clean (100)-oriented MgO surface, surface O atom (bonded to 4 Mg, and to C of the adsorbate; 0.3 Å above the adsorbate-free surface's top heavy atom) beside intact adsorbed hexafluorobutadiene, coverage 0.71 per nm²
functional: PBEsol ΔSCF on r²SCAN+rVV10 geometries
remark: its lab check passed, but had no case like this; at best metastable, as a reacted form is lower
O 1s core-level binding energy (CLBE, from the surface's pre-adsorption vacuum level, aligned to one measured peak): 537.11 eV
O 1s binding energy shift relative to the substrate peak: 3.07 eV

hydroxylated (0001) slab of hexagonal La2O3 (OH coverage: 10.0 nm⁻²), surface O atom (bonded to 5 La; 3.3 Å below the adsorbate-free surface's top heavy atom) beside the adsorbed product of the step O-H* + AlCl3 → O-AlCl2* + HCl, coverage 0.83 per nm²
functional: r²SCAN ΔSCF on r²SCAN+rVV10 geometries
remark: its lab check passed, but had no case like this; one of several forms of this termination; the surface is metastable, as it has a lower form; the product may have lower forms; a little less sure, as it converged slowly
O 1s core-level binding energy (CLBE, from the surface's pre-adsorption vacuum level, aligned to one measured peak): 531.61 eV

hydroxylated (111) surface of bixbyite-type In2O3 with a bridging OH coverage of 3.4 nm⁻², O atom (in C2H6InO3; bonded to 2 O) of the adsorbed product of the step O-InMe2* + O3 → O-InMe(CH2-OOOH)* (earlier: InMe3 binds at O-H and loses Me as CH4), coverage 0.56 per nm²
functional: HSE06 ΔSCF on r²SCAN+rVV10 geometries
remark: its lab check passed, but had no case like this; the product may have lower forms; less sure, as electrons probably drifted into a level that the hole pulls down
O 1s core-level binding energy (CLBE, from the surface's pre-adsorption vacuum level, aligned to one measured peak): 539.37 eV
O 1s binding energy shift relative to the substrate peak: 5.54 eV

bare W(110), O atom (bonded to C) of intact adsorbed tricarbonyl(1,3-cyclohexadiene)ruthenium, coverage 0.88 per nm²
functional: RPBE ΔSCF on r²SCAN+rVV10 geometries
remark: its lab check passed, but had no case like this; partly dissociated, with a bond stretched by over 18%; a charge-transfer final state, so the main line may lie higher
EB(O 1s) (EF = 0, calibrated to one experimental line): 532.47 eV

fluorinated monoclinic ZrO2(001) surface with 7.5 bridging F atoms per nm², surface O atom (bonded to 2 Zr, and to Si of the adsorbate; level with the adsorbate-free surface's top heavy atom) beside reacted SiMe3Cl (split into C3H9Si (on O) and Cl (on Zr)), coverage 0.93 per nm²
functional: HSE06 ΔSCF on r²SCAN+rVV10 geometries
remark: its lab check passed, but had no case like this; other products may be lower
O 1s core-level binding energy (CLBE, from the surface's pre-adsorption vacuum level, aligned to one measured peak): 536.82 eV
O 1s binding energy shift relative to the substrate peak: 0.64 eV

hydroxyl-covered monoclinic HfO2(-111) with OH densities of 2.3 nm⁻² (terminal) and 2.3 nm⁻² (bridging), O atom (in COS; bonded to C, and to Hf of the surface; accepting an H bond from O) of reacted COS (turned into CHO2S (with OH from the slab, on Hf)), coverage 0.76 per nm²
functional: r²SCAN ΔSCF on r²SCAN+rVV10 geometries
remark: its lab check passed, but had no case like this; other products may be lower
O 1s core-level binding energy (CLBE, from the surface's pre-adsorption vacuum level, aligned to one measured peak): 537.52 eV
O 1s binding energy shift relative to the substrate peak: 2.31 eV
O 1s initial-state shift vs. the substrate line: 1.41 eV
final-state relaxation term in BE(O 1s) − BE(substrate O 1s): 0.90 eV

Si(100)-(2×1):H,OH with one of each on every dimer and all OH along the same edge of the row, O atom (in C4H12O4Ti; bonded to C and Ti; accepting an H bond from O) of reacted Ti(OMe)4 (turned into C4H13O5Ti (with OH from the slab, on Si)), coverage 0.85 per nm²
functional: PBEsol ΔSCF on r²SCAN+rVV10 geometries
remark: its lab check passed, but had no case like this; the surface is metastable, as it has a lower form; other products may be lower
O 1s core-level binding energy (CLBE, from the surface's pre-adsorption vacuum level, aligned to one measured peak): 535.76 eV

(0001)-oriented β-Si3N4 with surface concentrations of 6.0 × 10¹⁴ NH2/cm² and 6.0 × 10¹⁴ NH/cm², O atom (in C3NiO3; bonded to C; one of 3 alike) of the adsorbed product of the step Ni(CO)4 → Ni(CO)3* + CO, coverage 0.67 per nm²
functional: HSE06 ΔSCF on r²SCAN+rVV10 geometries
remark: its lab check passed, but had no case like this; the product may have lower forms; less sure, as electrons probably drifted into a level that the hole pulls down
O 1s core-level binding energy (CLBE, from the surface's pre-adsorption vacuum level, aligned to one measured peak): 537.61 eV

bare Co(0001), O atom (bonded to C, and to 3 Co of the surface) of intact adsorbed butanal, coverage 1.19 per nm²
functional: r²SCAN ΔSCF on r²SCAN+rVV10 geometries
remark: its lab check passed, but had no case like this
EB(O 1s) (EF = 0, calibrated to one experimental line): 531.32 eV

clean (111)-oriented Cu2O surface, surface O atom (bonded to Cu, and to C and Al of the adsorbate; 1.1 Å above the adsorbate-free surface's top heavy atom) beside reacted AlMe2Cl (split into CH3AlCl (on Cu and O) and CH3O (with O from the slab, with no bond to the surface)), coverage 0.81 per nm²
functional: PBEsol ΔSCF on r²SCAN+rVV10 geometries
remark: its lab check passed, but had no case like this; another termination may be more stable; the surface is metastable, as it has a lower form; other products may be lower
O 1s core-level binding energy (CLBE, from the surface's pre-adsorption vacuum level, aligned to one measured peak): 537.61 eV
O 1s binding energy shift relative to the substrate peak: 1.61 eV

monoclinic HfO2(010) between TiN(001) electrodes with 3.7 more O per nm², O atom (bonded to 3 Hf at 2.01 to 2.16 Å; 2.7 Å from the defect's centre; 4.1 Å into the monoclinic HfO2(010) from the electrode's outer plane) at H on O's site (2.0 Å into the monoclinic HfO2(010) from the electrode's outer plane) in a stack
functional: PBEsol ΔSCF on r²SCAN geometries
remark: atoms' shifts narrowly missed their lab check; one small model of the interface; the oxide's binding energies are probably too high
O 1s core-electron binding energy (CEBE) from the Fermi level, with one-line calibration to experiment: 530.80 eV

silanol-terminated SiO2 (α-cristobalite, (101) face) with 4.9 single ≡Si–OH sites per nm², surface O atom (bonded to H and Si, and to Ni of the adsorbate; donating an H bond to O; 0.3 Å below the adsorbate-free surface's top heavy atom) beside the adsorbed product of the step Ni(CO)4 → Ni(CO)3* + CO, coverage 0.61 per nm²
functional: HSE06 ΔSCF on r²SCAN+rVV10 geometries
remark: its lab check passed, but had no case like this; the product may have lower forms
O 1s core-level binding energy (CLBE, from the surface's pre-adsorption vacuum level, aligned to one measured peak): 538.73 eV
O 1s binding energy shift relative to the substrate peak: 0.78 eV